| Crystal | Symmetry | Case | Method | Remark | Result |
|---|---|---|---|---|---|
| 4H-SiC (P63mc) with Te on 2.78% of the Si sites (1.3×10²¹ cm⁻³) | - | periodic array of neutral dopants, site beside 4 C (quasi-cubic), at the undoped r2SCAN lattice, site symmetry m, no spin-orbit coupling | r²SCAN | not checked against measurements; another form is close in energy, and other methods may prefer it | calculated mean energy of the Te p level in the gap (above the valence band edge) 1.91 eV; calculated bottom of the Te p level in the gap (above the valence band edge) 1.72 eV; calculated top of the Te p level in the gap (above the valence band edge) 2.13 eV; filling of the Te p level in the gap 100 %; share on Te of the Te p level in the gap 32 % |
| splitting of the silicon model compound Si(SiH3)2(OH)-SiH3 at the Si-Si bond by the OH⁻ anion in water | - | 1 further explicit water, etchant at 1 mol/L, associative path | LC-ωPBE-D3(BJ)/SMD//B3LYP-D4 | this method missed its lab check; with so few waters the separated reactants lie too high, so the etchant seems too reactive | Gibbs energy of the product complex relative to the separated reactants (25 °C) -94.5 kJ/mol |
| P42/nmc tetragonal HfO2, Cd on 9.38% of cation sites, compensating O vacancies on 4.69% of O sites | - | fully relaxed Hf29Cd3O61 supercell, one special quasi-random structure | HSE | not checked against measurements; the tetragonal cell is distorted, and is tetragonal only on average | calculated band gap (counting any defect levels) 5.22 eV |
| AlN(0001), with NH2 on three in four of the top Al atoms and NH3 on the rest | - | reaction Ru(tmm)(CO)3 → Ru(tmm)(CO)2* + CO (Ru(tmm)(CO)3 = tricarbonyl(trimethylenemethane)ruthenium), 1.00 nm² cell, gas at 10 Pa | transition-state theory on optB88-vdW//r2SCAN+rVV10 | r2SCAN+rVV10 missed its lab check on sticking probabilities; the polar slab has an unscreened field; the saddle may be that of another motion | log10 of the net rate per site in s⁻¹, ignoring competing reactions (150 °C) -12.6; log10 of the net rate per site in s⁻¹, ignoring competing reactions (250 °C) -10.2; log10 of the net rate per site in s⁻¹, ignoring competing reactions (350 °C) -8.5; log10 of the net rate per site in s⁻¹, ignoring competing reactions (450 °C) -7.2 |
| BO on Al-terminated θ-CuAl2(001) | - | - | optB88-vdW//rev-vdW-DF2 | the same calculation in rev-vdW-DF2 missed its lab check | formation energy (against BH3(g), H2O(g) and H2(g)) -1.88 eV |
| amorphous mixed oxide of indium, gallium and zinc in the atomic proportions 1:4:1 | - | In atom (neighbours O at 2.06, 2.11, 2.14, 2.20 and 2.24 Å; nearest metal Zn at 2.94 Å; 4.86 Å from the defect) at an O vacancy (charge +1; the missing O was bonded to 1 In and 2 Ga; nearest metals Ga at 1.5 Å, Ga at 1.8 Å, In at 2.2 Å, Ga at 3.4 Å and In at 3.4 Å) | LAK on r2SCAN geometries | not checked against measurements; a learned potential made the glass; the isotropic part lacks core polarization; this form is never the stable one in HSE06 | isotropic ¹¹⁵In hyperfine coupling 39.6 MHz; principal ¹¹⁵In hyperfine value (smallest in size) 37.3 MHz; principal ¹¹⁵In hyperfine value (middle in size) 37.8 MHz; principal ¹¹⁵In hyperfine value (largest in size) 43.7 MHz |
| Co adatom on free-standing 1H-MoSe2 monolayer with a Mo monovacancy | - | - | r2SCAN+rVV10 | not checked against measurements; the atom falls into the opening, which then holds it; leaving the opening costs more | barrier to pass through the sheet from where it lands 0.00 eV |
| Ba-substituted m-phase Hf0.5Zr0.5O2 (P21/c) with a Ba cation fraction of 3.12% and a compensating O-vacancy fraction of 1.56% | - | fully relaxed Zr16Hf15BaO63 supercell, one special quasi-random structure | r2SCAN+rVV10 | not checked against measurements | mean optical permittivity 4.73 |
| a free-standing (011) film of 8 cation layers cut from monoclinic (P21/c) HfO2 | - | at -3% biaxial strain, bare | r2SCAN+rVV10 | not checked against measurements | spacing between cation layers 1 and 2 (counted from the surface, mean of both faces) 1.479 Å; spacing between cation layers 2 and 3 (counted from the surface, mean of both faces) 2.151 Å; spacing between cation layers 3 and 4 (counted from the surface, mean of both faces) 1.614 Å; spacing between cation layers 4 and 5 (counted from the surface, mean of both faces) 2.142 Å |
| otherwise H-terminated GaN(0001) under −1.5% in-plane strain | - | reaction CH3* + H* → CH4(g) (recombinative desorption) at two neighbouring top atoms (Ga-CH3 and Ga-H), H on 3 of every 4 surface atoms, 1.02 nm² slab cell | r2SCAN+rVV10 | - | C-H distance at the transition state (a bond that the reaction forms) 1.34 Å; Ga-C distance at the transition state (a bond that the reaction breaks) 2.19 Å; Ga-H distance at the transition state (a bond that the reaction breaks) 1.98 Å; lower bound on the transition state's imaginary frequency 1021 cm-1 |
| Si0.5Ge0.5(100)(2×1) with one Cl per dimer atom | - | etch step (*Si)SiCl3 → *SiCl + SiCl2(g) (SiCl2 leaving; once the site has reacted with 2 HCl), 1.22 nm² slab cell | r2SCAN+rVV10 | not checked against measurements; includes the strain of a crowded layer; one random arrangement of the alloy | reaction energy (to the adsorbed products, before desorption) 1.13 eV |
| amorphous InZnO_x (In/Zn = 1/1) | - | O atom (bonded to 3 In and 1 Zn at 2.01 to 2.26 Å), quenched sample no. 2, free of defects | r2SCAN with semicore states | such values missed their lab check; a learned potential made the glass | quadrupole coupling C_Q of ¹⁷O 2.53 MHz |
| TaC | Fm-3m | dissolved Ti, rich limits set by the pure elements or spontaneous vacancies, ignoring other compounds | RPBE on r2SCAN geometries | not checked against measurements | equilibrium activation energy of diffusion as an interstitial, from its most stable site (Ta-rich) 11.27 eV; equilibrium activation energy of diffusion as an interstitial, from its most stable site (C-rich) 11.68 eV |
| amorphous mixed oxide of indium, gallium and zinc in the atomic proportions 1:1:2 | - | In atom (neighbours O at 2.02, 2.05, 2.10, 2.13 and 2.33 Å; nearest metal Ga at 3.04 Å; 5.16 Å from the defect) at an O vacancy (charge +1; the missing O was bonded to 1 In, 1 Ga and 2 Zn; nearest metals Zn at 1.8 Å, In at 2.0 Å, Zn at 2.3 Å, Ga at 2.5 Å and Zn at 3.2 Å) | HSE06 on r2SCAN geometries | not checked against measurements; a learned potential made the glass; it may ionize in a larger cell; this method's Ga and In couplings were 30 to 70% too small in two measured radicals; the isotropic part lacks core polarization; this form is never the stable one in HSE06 | isotropic ¹¹⁵In hyperfine coupling 98.0 MHz; principal ¹¹⁵In hyperfine value (smallest in size) 96.0 MHz; principal ¹¹⁵In hyperfine value (middle in size) 96.0 MHz; principal ¹¹⁵In hyperfine value (largest in size) 103 MHz |
| elementary step CH2CHCH* → CHCHCH* + H* on Si-terminated MoSi2(10-11) (hexagonal phase) | - | - | RPBE//rev-vdW-DF2 | not checked against measurements | reaction energy (each species adsorbed separately) -0.32 eV |
| intermediate in the aqueous cleavage of the Si-C bond of Si(CH2SiH3)2F-CH2SiH3 (a cluster model of SiC or SiCO) by OH⁻ | - | 3 further explicit waters, etchant at 1 mol/L, associative path; at this point: adduct | ωB97M-V/SMD//B3LYP-D4 | - | Si-C Wiberg bond order (bond to the leaving group) 0.79; intrinsic atomic orbital charge on the central Si 1.54 e; intrinsic atomic orbital charge on the leaving C -1.06 e; Si-O Wiberg bond order (new bond) 0.48 |
| interstitial F in amorphous In-Ga-Zn oxide (In:Ga:Zn = 3:2:1) | - | at a site where it rests at charge -1 as a fluoride ion, with F bonded to In at 2.14 Å, In at 2.26 Å, Ga at 2.31 Å, Fermi level at the conduction band minimum, against ½F2 | HSE06 (relaxed in HSE06) | a learned potential made the glass; not checked against measurements; one site in one model | formation energy (charge -1) -2.48 eV |
| C | Fd-3m | F on C's site, charge +1, no free-carrier scattering, 1e20 defects/cm³ | PBEsol (partly with r2SCAN force constants) + T-matrix and Boltzmann transport | the same calculation in r2SCAN missed its lab check on dopants that give free carriers; from a small supercell, whose images affect the defect strongly | lattice thermal conductivity at 300 K (with only the defect's mass change) 1630 W/(m K); lattice thermal conductivity at 300 K (with only the defect's force-constant change) 692 W/(m K) |
| hydrolysis of the Si-Si bond in Si(SiH3)2(OH)-SiH3 (a cluster model of silicon) in aqueous solution | - | associative route in pure H₂O, 3 explicit waters in addition to the reactants | r2SCAN-D4/SMD//B3LYP-D4 | this method missed its lab check | Gibbs energy of the reactant complex relative to the separated reactants (25 °C) 7.8 kJ/mol; Gibbs energy of the first transition state relative to the separated reactants (Si-O forms and 2 H transfers, 25 °C) 80.1 kJ/mol; Gibbs energy of the intermediate relative to the separated reactants (adduct, 25 °C) 80.4 kJ/mol; Gibbs energy of the second transition state relative to the separated reactants (Si-Si breaks and 2 H transfers, 25 °C) 101.2 kJ/mol; Gibbs energy of the product complex relative to the separated reactants (25 °C) -67.8 kJ/mol |
| gas-phase ligand-exchange reaction Rh(CH2CHCH2)(CO)2 + AlH3 → RhH(CO)2 + AlH2(CH2CHCH2) | - | - | transition-state theory with Eckart tunneling on ωB97M-V//ωB97X-D3(BJ) | not checked against measurements; in ωB97M-V at 300 °C it's limited by the products' separation, so only an upper bound; overstated, as the saddle lies below the reactants | log10 of the rate constant in cm³ molecule⁻¹ s⁻¹ (100 °C, high-pressure limit) -19.2; log10 of the rate constant in cm³ molecule⁻¹ s⁻¹ (200 °C, high-pressure limit) -16.5; log10 of the rate constant in cm³ molecule⁻¹ s⁻¹ (300 °C, high-pressure limit) -14.8; log10 of the rate constant in cm³ molecule⁻¹ s⁻¹ (400 °C, high-pressure limit) -13.5 |
| amorphous mixed oxide of indium, gallium and zinc in the atomic proportions 2:3:1 | - | Zn atom (bonded to 4 O; 3.88 Å from the defect) at interstitial H (charge -1; as H on metal; nearest metals Ga at 1.5 Å, Ga at 1.9 Å, Ga at 3.1 Å, Ga at 3.6 Å and In at 3.8 Å) | LAK on r2SCAN geometries | such values missed their lab check; a learned potential made the glass; usually not the lowest form at this charge; includes a lasting rearrangement of the glass | quadrupole coupling C_Q of ⁶⁷Zn 24.0 MHz |
| amorphous InGaZnO4 of low density (5.24 g/cm³) | - | O atom (bonded to 3 In and 1 Ga; 3.14 Å from the defect) at an O vacancy holding one H (charge -1; as H on metal; the missing O was bonded to 1 In, 1 Ga and 1 Zn; nearest metals Zn at 1.5 Å, Ga at 1.9 Å, In at 2.2 Å, Zn at 2.7 Å and In at 3.1 Å) | r²SCAN | such values missed their lab check; a learned potential made the glass; metals trap two of the electrons, and in HSE06 such forms are almost never as stable as charge +1 | quadrupole coupling C_Q of ¹⁷O -2.16 MHz; field-gradient asymmetry η 0.66 |
| symmetric [1-10] tilt boundary Σ19 (116) with C solute in its core in body-centred cubic Mo | - | at interstitial sites, 1.63 atoms nm⁻² of solute | PBEsol + Landauer transport | the same calculation in r2SCAN missed its lab check on pure metals' clean boundaries; may not be converged | specific resistance added to the clean boundary's -0.088 fΩ m²; specific resistance 0.732 fΩ m²; mean electron reflection probability 48.2 %; Landauer conductance per area 0.6588 ×10¹⁵ S/m² |
| amorphous SiO2 with 4.1 OH/nm² | - | reaction O-[C3H9Si]* + Ru(EtCp)(dmpd) → O-Ru(EtCp)* + [C3H9Si]dmpd (Ru(EtCp)(dmpd) = (2,4-dimethylpentadienyl)(ethylcyclopentadienyl)ruthenium) at a full inhibitor layer of (dimethylamino)trimethylsilane (bound by SiMe3(NMe2) + H* → SiC3H9* + C2H7N; 2.8 per nm²), less one molecule per cell,, in-plane cell area 1.45 nm² | ωB97M-V//r2SCAN+rVV10 | not checked against measurements; one patch of a glass that a learned potential made; the slab has a lower form | reaction energy (from the separated reactants to the adsorbed products) 1.71 eV |